Computed values

We ran DFT (r2SCAN) on the Ge(Al)-Ge(Al) associate in wurtzite aluminum nitride and found that its minimum computed energy of the pair at 4.37 Å relative to the pair at its shortest separation (total charge +2) is -0.20 eV.